HSE06 hybrid DFT predicts that InSi$_{2}$HS (P3m1) has a calculated min. direct gap of 2.576 eV. PBEsol+DMFT gives AlV$_{2}$O (P6$_{3}$/mmc) a calculated band-gap energy of 0.0 eV.